DFT results

formula & case & functional & remark & result \\
\hline
β-Si3N4(0001) with 6.0 NH2 and 6.0 NH per nm² & etch step (*N)2(*NH)SiF + HF(g) + NH3(g) → (*N)(*NH)SiF2 + *NH + NH3(g) (HF breaking the Si-N back bond (to *N), with NH3 as the proton's relay), 1.50 nm² cell & RPBE//r²SCAN+rVV10 & not checked against measurements; a proton is already shared or passed in the adsorbed state & co-adsorption energy of both molecules before reaction (negative if bound) -0.46 eV \\
α-cristobalite SiO2(101) with 4.9 single silanols per nm² & reaction O-La(iPrCp)2* + H2O + H2O → O-La(iPrCp)(OH)* + iPrCpH + H2O (co-reactant's ligand exchange; following O-H* + La(iPrCp)3 → O-La(iPrCp)2* + iPrCpH; the grafted La is bonded to two O and two OH of the surface), 1.63 nm² cell & r²SCAN+rVV10 & not checked against measurements & co-adsorption energy of both molecules before reaction, negative if bound -1.72 eV; overall reaction energy ΔE (isolated reactants → isolated products) 0.49 eV; ΔE_rxn (separated reactants → separated products, best site found) 0.43 eV; reaction energy from isolated reactants to adsorbed products (before desorption) -1.01 eV; E_des, both gas-phase products 1.50 eV \\